Calculated properties

polar orthorhombic (Pca21) ZrO2, (111) film at +1% biaxial strain, single domain, axis 1 the long one and 3 along the polarization as counted from fluorite | r²SCAN+rVV10 (remark: not checked against measurements) | stiffness tensor element c44: 85 GPa | stiffness tensor element c55: 82 GPa | stiffness tensor element c66: 119 GPa
low-density a-InGaZnO4 model with ρ = 5.53 g·cm⁻³, Zn atom (bonded to 4 O; 3.48 Å from the defect) at an O vacancy holding two H (charge 0; as two H on metals; the missing O was bonded to 2 In, 1 Ga and 1 Zn; nearest metals Ga at 1.7 Å, Zn at 2.1 Å, In at 2.5 Å, In at 2.8 Å and Ga at 2.9 Å) | r2SCAN meta-GGA (remark: such values missed their lab check; a learned potential made the glass) | zinc-67 quadrupolar coupling C_Q: 23.7 MHz | quadrupole asymmetry parameter η: 0.58
wurtzite Ga0.75Sc0.25N containing 4.17 at.% gadolinium relative to total cations, stress-free, one quasi-random Ga34Sc12Gd2N48 cell, single domain | r²SCAN+rVV10 (remark: not checked against measurements) | stiffness tensor element c11: 285 GPa | stiffness tensor element c12: 141 GPa | stiffness tensor element c13: 121 GPa | stiffness tensor element c33: 248 GPa | stiffness tensor element c44: 76 GPa
amorphous multicomponent oxide with In, Ga and Zn cations in a mole ratio of 2:1:2, O atom (bonded to 3 Zn; 2.51 Å from the defect) at interstitial H (charge -1; as H on metal; nearest metals Zn at 1.5 Å, Zn at 1.9 Å, Zn at 2.3 Å, In at 2.7 Å and Zn at 3.3 Å) | LAK on r²SCAN geometries (remark: such values missed their lab check; a learned potential made the glass; usually not the lowest form at this charge; includes a lasting rearrangement of the glass) | oxygen-17 quadrupolar coupling C_Q: 3.46 MHz
bare (111) face of copper, reaction Ru(tmm)(CO)3 → Ru(tmm)(CO)2* + CO* (Ru(tmm)(CO)3 = tricarbonyl(trimethylenemethane)ruthenium) at a full inhibitor layer of 1,3-dimethylimidazol-2-ylidene (bound by IMe → C5H7N2* + ½ H2; 3.4 per nm²), 1.48 nm² cell, gas at 10 Pa | transition-state theory on optB88-vdW//r²SCAN+rVV10 (remark: not checked against measurements; an unconfirmed saddle; with estimated vibrations) | common logarithm of the net per-site reaction rate in s⁻¹ at 150 °C, competition from other reactions ignored: -13.1 | common logarithm of the net per-site reaction rate in s⁻¹ at 250 °C, competition from other reactions ignored: -11.4 | common logarithm of the net per-site reaction rate in s⁻¹ at 350 °C, competition from other reactions ignored: -11.6
the aqueous oxidation of the Ge-Ge bond of GeH2F-GeH3 (a cluster model of germanium) by HO2⁻, 3 further explicit waters, etchant at 1 mol/L, multistep oxidation | PBE0-D3(BJ)/SMD//B3LYP-D4 (remark: this method missed its lab check; the change with temperature is unreliable; ωB97M-V's barriers for Ge and SiGe are far above those from measured etch rates) | base-10 logarithm of the per-bond Eyring rate in s⁻¹ at 80 °C and an etchant concentration of 1 mol L⁻¹: 1.9
amorphous HfO2 with 6.7 OH per nm², reaction MoCl5 → MoCl4* + Cl* at a full inhibitor layer of ethanol (bound by EtOH + OH* → C2H5O* + H2O; 5.9 per nm²), 1.19 nm² cell | r²SCAN+rVV10 (remark: not checked against measurements; from a constrained structure, not a true saddle; one patch of a glass that a learned potential made) | energy of the transition state with respect to the separated reactants: 0.44 eV | activation barrier from the adsorbed state: 1.13 eV | inhibitor-induced shift in transition-state energy (inhibited minus uninhibited surface, each at its best site): 3.02 eV
H2Se on the 0.25 ML hcp-O (2×2) precovered Ru(0001) surface, coverage 0.99 per nm², intact | RPBE (remark: at best metastable, as a reacted form is lower in r2SCAN+rVV10) | shortest adsorbate–surface Se–Ru distance: 2.59 Å
non-crystalline Al2O3 with 7.2 surface OH groups per square nanometer, WF6 adsorbed on a full inhibitor layer of bis(dimethylamino)dimethylsilane (bound by SiMe2(NMe2)2 + H* → SiC4H12N* + C2H7N; 1.8 per nm²), less one molecule per cell,, 1.11 nm² cell | r²SCAN+rVV10 (remark: not checked against measurements; includes a rearrangement of the surface; one patch of a glass that a learned potential made; the slab has a lower form) | molecular E_ads, negative for exothermic adsorption: -1.09 eV
Ru in place of one Pd atom 1.9 Å below the Pd(100) surface | rev-vdW-DF2 | Ru height above the topmost atoms of the clean surface: -1.93 Å | off-centre displacement of the ruthenium atom: 0.00 Å | nearest Ru–Pd separation: 2.71 Å | Bader charge on Ru: 0.36 e | maximum displacement of the host atoms: 0.04 Å
amorphous SiO2 surface carrying 4.1 × 10¹⁴ OH/cm², band of the rock of CH3 bonded to Si (the highest in wavenumber of 3 such; 3 modes per cell) at the reacting site after the step O-H* + SiMe3(OEt) → O-SiMe3* + EtOH, 1.5 nm² cell | r²SCAN+rVV10 (remark: one small patch, and a learned potential made the glass; the product may have lower forms) | proportion of the band due to the named motion: 75 %
interstitial hydrogen near the interface between Si3N4 and Si(001), 0.5 Å into the Si from interface 1, bonded to 1 N at charge +1, bonded to 1 Si at charge -1, Fermi level at the VBM of Si, against H2 molecules | HISS (remark: one site in one model; its depth differs with its charge; not checked against measurements) | ΔH_f (q = +1): -0.58 eV | ΔH_f (q = -1): 1.68 eV
elementary step SiF4* + * → SiF3* + F* on Mo(110) | r²SCAN+rVV10//rev-vdW-DF2 (remark: the same calculation in rev-vdW-DF2 missed its lab check; the saddle is mainly another motion than the bond's breaking) | transition-state energy relative to the adsorbed reactant: 0.08 eV | E_TS relative to the gas-phase reactant: -0.24 eV
adsorbed Al(N(CH3)2)2Cl on the Al–Co-terminated (110) surface of CoAl | rev-vdW-DF2 (remark: this method missed its lab check) | E_ads (negative if bound): -2.62 eV | formation energy (reference states: Al(s), CH4(g), NH3(g), HCl(g), H2(g)): -0.43 eV
2-atom Pt cluster adsorbed on Si(111) whose top Si atoms each carry one CH3, lowest form found, unreacted with the surface | HSE06+D3(BJ)//r²SCAN+rVV10 (remark: the same calculation in r2SCAN+rVV10 missed its lab check; rests on an intact structure that is metastable against reacting with the surface) | mean adsorption energy per atom relative to free atoms (positive = exothermic): 1.98 eV
homogeneous gas reaction in which Pt(CH2CHCH2)2 oxidatively adds HI to afford PtH(CH2CHCH2)2I | r²SCAN-D4//ωB97X-D3(BJ) (remark: the same calculation in ωB97M-V missed its lab check on activation energies) | ΔH‡ (298 K, singlet path, vs. separated reactants): 4.4 kJ mol⁻¹
vacuum-separated Hf0.5Zr0.5O2 (001) slab containing 6 cation planes and constructed from the non-centrosymmetric orthorhombic structure (space group Pca2_1), polar axis c, Hf and Zr in alternate planes, 1×2 cell, with 2 × (OH⁻ added on the positive face and H⁺ added on the negative face) per 53 Å² cell | LDA on r²SCAN+rVV10 geometries (remark: not checked against measurements; rough, as the bare film leaves this phase) | reaction energy relative to the bare film per pair of charges added to the surfaces, with uptake of H2O (negative if favorable): -2.157 eV
amorphous In-Ga oxide (In:Ga = 3:1), O atom (neighbours Ga at 1.91 Å (which has 5 O), In at 2.15 Å (5 O), In at 2.20 Å (5 O), In at 2.51 Å (6 O); 2.63 Å from the defect) at an O vacancy (charge +1; the missing O was bonded to 3 In and 1 Ga; nearest metals In at 2.1 Å, In at 2.1 Å, Ga at 2.4 Å, In at 2.6 Å and In at 3.6 Å) | LAK on r²SCAN geometries (remark: not checked against measurements; a learned potential made the glass; it may ionize in a larger cell; this form is never the stable one in HSE06) | A_iso(¹⁷O): -47.7 MHz | principal value of A(¹⁷O) with the smallest magnitude: -39.8 MHz | ¹⁷O hyperfine principal value (intermediate in magnitude): -40.1 MHz | ¹⁷O hyperfine tensor eigenvalue of greatest magnitude: -63.3 MHz
Ni5P2 (nickel phosphide) [No. 185] | RPBE//rev-vdW-DF2 (remark: not checked against measurements; has imaginary modes) | heat of formation at 298 K from solid nickel and black phosphorus, with harmonic phonons: -0.436 eV/atom
transition state 2 of the aqueous Si(NH2)2F-NHSiH3 + HF reaction (Si-N cleavage, silicon nitride cluster model), 1 further explicit water, etchant at 1 mol/L, associative path; at this point: 2 H transfers | B3LYP-D4/C-PCM | r(Si–N_leaving): 1.851 Å | imag. freq. (abs. value): 617 cm-1
gas-phase dissociative electron attachment e⁻ + InMe(tBu) → In(tBu)⁻ + CH3 | B2GP-PLYP-D3(BJ)//ωB97X-D3(BJ) (remark: not checked against measurements) | thermochemical threshold E_th(0 K): 0.80 eV
gas-phase dissociative ionization e⁻ + B(iPr)Cl2 → BCl2 + iPr⁺ + 2 e⁻ | r²SCAN-D4//ωB97X-D3(BJ) (remark: not checked against measurements) | thermochemical threshold E_th(0 K): 11.22 eV
gaseous GeH2(OH)⁺, singlet, cation of: dihydrido(hydroxo)germanium | ωB97X-D3(BJ) | Hirshfeld atomic charge of Ge: 0.87 e | q_Hirshfeld of each terminal H on the central Ge: 0.06 e | total Hirshfeld charge on the hydroxido ligand: 0.01 e
cleavage of hydrogen from surface-bound CH3CH(CH3)CH3, with CH3CH(CH2)CH3 and H both staying adsorbed, on θ-CuAl2(001) terminated by aluminum | RPBE//rev-vdW-DF2 | E_TS relative to the gas-phase reactant: 1.78 eV
amorphous In-Ga-Zn oxide (In:Ga:Zn = 4:2:3), O atom (neighbours Zn at 1.87 Å (which has 4 O), In at 2.06 Å (5 O), In at 2.08 Å (6 O)), defect-free, quenched sample 2 | HSE06 ΔSCF on r²SCAN geometries (remark: not checked against measurements; a learned potential made the glass) | O 1s chemical shift in binding energy, referenced to the average of all O sites in the defect-free film: -0.53 eV
4H-SiC [P63mc], vacancy of C next to a vacancy of C, 4H polytype, charge +1, spin 1/2, on the hexagonal site of C and the quasi-cubic site of C, about Cs symmetry, nucleus: C with 4 Si at 1.86 to 1.90 Å, 1.86 Å from the atom with the most spin, mean of 2 alike | DD-PBE0 on HSE06 geometries | ¹³C isotropic hyperfine parameter a_iso: 24.6 MHz | dipolar part of the ¹³C hyperfine interaction, (A∥ − A_iso)/2: 5.47 MHz | site spin magnetisation (Voronoi-cell integration): 0.055 electrons
the gas-phase silylation Pt(CH3)2(CO)2 + SiH4 → Pt(SiH3)(CH3)(CO)2 + CH4 | CCSD(T)//ωB97X-D3(BJ) (remark: not checked against measurements) | ΔH of reaction at 298 K: -83.8 kJ mol⁻¹
acid hydrolysis of the Si–C bond in the low-k organosilicate cluster model Si(CH3)3-CH3 by aqueous H3O⁺, 3 further explicit waters, etchant at 1 mol/L, dissociative path | LC-ωPBE-D3(BJ)/SMD//B3LYP-D4 (remark: this method missed its lab check; probably too high, as the hydronium must stay beside the bond) | free energy of activation ΔG_act (25 °C, max. rise from reactants or any prior minimum): 156.3 kJ mol⁻¹ | base-10 logarithm of the per-bond Eyring rate in s⁻¹ at 25 °C and an etchant concentration of 1 mol L⁻¹: -14.6
a-Ga2O3 with interstitial O, at a site where it rests at charge 0 as a peroxide ion, with O bonded to Ga at 1.93 Å, Ga at 1.96 Å, and O bonded to Ga at 2.03 Å, Ga at 2.12 Å | HISS (remark: a learned potential made the glass; not checked against measurements, and a related check on crystals missed; one site in one model) | (0/2−) level's depth below the conduction band minimum: 2.16 eV | (0/2−) level relative to the valence band maximum: 2.33 eV
Rh(cyclo[C(CH2)CHCHCHCH])(ads) on rhodium (211) | rev-vdW-DF2 (remark: this method missed its lab check) | formation energy, ΔE_form, using solid Rh, CH4 gas and H2 gas as references: 4.37 eV
gaseous BMe2Br, name: bromodimethylborane | ωB97M-V without VV10//ωB97X-D3(BJ) | dipole moment: 1.76 D
thiophene adsorbed on bare Co(0001), coverage 1.19 per nm², intact | r²SCAN+rVV10 (remark: at best metastable, as a reacted form is lower in r2SCAN+rVV10) | Q_Bader(adsorbate), net: -0.51 e | change in work function on adsorption (ΔΦ): -1.20 eV | absolute value of the Hirshfeld magnetic moment on the adsorbate: 0.31 μ_B